{"compound": "bare, unpassivated (001) surface of the monoclinic polymorph of HfO2", "system": "C atom (bonded to 3 C, and to Hf of the surface) of intact adsorbed Ru(EtCp)2, coverage 0.95 per nm²", "method": "r2SCAN on r2SCAN+rVV10 geometries", "remark": "the surface is metastable, as it has a lower form; partly dissociated, with a bond stretched by over 18%; a bond of the surface opens; less sure, as electrons probably drifted into a level that the hole pulls down", "final-state Bader charge of C, including the core-hole charge [e]": -1.23, "screening electrons gained by the adsorbate with the core hole (Bader count, which overstates charge transfer)": 0.23}